Simulation summary

| compound | space group | system | functional | remark | result |
|---|---|---|---|---|---|
| amorphous InGaZnO_x (In/Ga/Zn molar ratio 3/1/1) | - | Zn atom (bonded to 4 O; 3.92 Å from the defect) at an O vacancy (charge +2; the missing O was bonded to 3 In and 1 Ga; nearest metals Ga at 2.1 Å, In at 2.5 Å, In at 2.5 Å, In at 2.7 Å and In at 3.3 Å) | DFT-r2SCAN | such values missed their lab check; a learned potential made the glass | quadrupole coupling C_Q of ⁶⁷Zn -34.6 MHz; field-gradient asymmetry η 0.36 |
| BN | F-43m | vacancy of B, charge -2, spin 1/2, about C3v symmetry, nucleus: B with 4 N at 1.52 to 1.59 Å, 1.52 Å from the atom with the most spin, mean of 3 alike | PBEsol on HSE06 geometries | not a gapped ground state in this method | isotropic ¹¹B hyperfine coupling a -10.2 MHz; axial ¹¹B hyperfine coupling b (A∥ = a + 2b) 1.93 MHz; quadrupole coupling eQVzz/h of ¹¹B 0.57 MHz; net spin on the atom (in its Voronoi cell) 0.000 electrons |